1. Co₅Pd₂ (Immm), ferromagnetic: DFT-r2SCAN (remark: doubtful: it includes the strain energy of another functional's geometry) ΔH_f 0.02 eV atom⁻¹
2. Mg₂HfTiN₄ (P1̄), P1̄-ordered: PET-OMAD-S (machine-learned potential) (remark: doubtful: the cells may differ in a second way, such as a distortion that only some of them made, so their differences needn't come from the stated change) E − E(P2/m ordering) -3.522 meV/atom
3. Hf2N2O (C2/m), +1% biaxial strain in the (001) plane: PET-OMat-S+D3(BJ) (machine-learned potential) cell volume per atom 11.9 Å³ per atom
4. K₂ScH₅ (P4/mmm): DFT-HSE06 C33 60.55 GPa, C44 5.67 GPa, ν_H 0.261, polycrystalline P-wave velocity 4.452 km/s, polycrystalline shear wave velocity 2.531 km/s, elastic Debye temperature θ_D 310.1 K
5. Ba4RhP (C2/m): MACE-MPA-0 (machine-learned potential) cell volume per atom 47.9 Å³ per atom
6. Cd₅HgS₅Te (P3m1): DFT-PBEsol volumetric mass density 5.516 g/cm³, average nearest-neighbor distance 2.551 Å, unit-cell edge length a 4.205 Å, unit-cell parameter c 20.65 Å, ⟨d_NN⟩ (Hg site, 4-fold coordination) 2.559 Å
7. Co6Pd2SiGe3 (P3m1), on the lattice of Co6Ni2SiGe3: DFT (LDA) N(E) within ~0.4 eV of E_F 0.864 states/eV per atom
8. HfCoPdIn (P-43m): BEEF-vdW (remark: doubtful: it includes the strain energy of another functional's geometry) E − E(F4̄3m ordering) -42.68 meV/atom
9. Mn₃Fe₂Pd₂ (R3m), in the unit cell of Mn₃Fe₂Co₂: HISS calculated energy gap 0.00 eV
10. In5Ga3Te4Se4 (P3m1): MACE-MPA-0+D3(BJ) (machine-learned potential) cell volume per atom 30.5 Å³ per atom
11. Ag2CdGeTe3S (Cm), Cm order with 50% unlike pairs: GW (G₀W₀@HSE06) calculated energy gap 0.96 eV
12. RaVF6 (R-3m): LAK maximum local spin moment 0.958 Bohr magnetons
13. La2PdNiSn2 (P-6m2): DFT-HSE06 (remark: without LO-TO splitting) maximum zone-center phonon frequency (no LO-TO splitting) 181 cm-1
14. Mn₂FePtNi₂ (P3m1): PET-OMat-S (machine-learned potential) C44 38.56 GPa, ν_H 0.381, polycrystalline P-wave velocity 4.167 km/s, polycrystalline shear wave velocity 1.829 km/s, elastic Debye temperature θ_D 263.2 K
15. LiInGeSe₄ (I4̄): WC bulk modulus B_0 30 GPa
16. ditellurium iodide (C2/m): r2SCAN+D3(BJ) harmonic mean of the directional hole effective masses 0.350 mₑ, VRH shear modulus G 8.01 GPa, Young's modulus (Voigt–Reuss–Hill average) 20.87 GPa, ν_H 0.303